Calculated properties

formula & space group & system & experiment & functional & remark & result \\
\hline
β′-AgZn & Pm-3m & +2% biaxial strain in the (001) plane & - & r2SCAN meta-GGA & - & density ρ 9.158 g/cm^3; average nearest-neighbor distance ⟨d_NN⟩ 2.734 angstrom; minimum first-shell distance around Zn 2.734 angstrom; longest Zn–X distance (X = first-shell neighbor) 2.734 angstrom; perpendicular strain ε_⊥ along the (001) normal -2.681 % \\
B2 caesium hydride & - & - & CsH (Fm-3m): band gap 4.4 eV (at zero pressure) & GW (G0W0 from LDA) & - & computed minimum vertical band gap 4.483 eV \\
Hf3O9Pb2Sn & P-3m1 & - & - & r2SCAN+rVV10 & - & formation energy per atom -2.7 eV atom⁻¹ \\
Co2Si6Zr & P-3m1 & - & - & DFT (PBEsol) & - & formation energy per atom -0.6 eV atom⁻¹ \\
Cd4HgSe5 & P63mc & - & - & r2SCAN meta-GGA & - & m_e* 0.06 mₑ \\
TaMo3S5Se3 & P3m1 & +3% biaxial strain in the (0001) plane & - & PET-OMat-S+D3(BJ) (machine-learned potential) & - & volume 19 Å³/atom \\
YV3ZnO8 & Cc & - & - & PBE+U & - & largest single-site spin moment (m_max) 1.850 μ_B \\
AlInO3 & I4/mcm & - & - & DFT (PBEsol) & - & computed minimum vertical band gap 0.726 eV \\
AuCoH4O4 & P-1 & - & - & optB86b-vdW & doubtful & average DOS within approximately ±0.2 eV of the Fermi level 0.341 states/eV per atom; near-E_F spin polarization -53.79 % \\
Cr3Fe3Sn2 & P-6m2 & +2% [0001] uniaxial strain & - & WC & - & average DOS within approximately ±0.2 eV of the Fermi level 0.709 states/eV per atom; near-E_F spin polarization 18.44 %; largest single-site spin moment (m_max) 2.223 μ_B \\
diamond (carbon) & - & +3% (001) biaxial strain & unstrained C (diamond, Fd-3m): highest zone-centre phonon 1332 cm⁻¹ (single crystal, Raman) & GFN1-xTB (tight binding) & without LO-TO splitting & highest phonon wavenumber at q = 0 (without LO–TO splitting) 1271 cm⁻¹ \\
nickel phosphorus triselenide (NiPSe3) & R3 & - & - & rev-vdW-DF2 & doubtful: the gap is so narrow that the bands may be inverted & m_e* 0.57 mₑ \\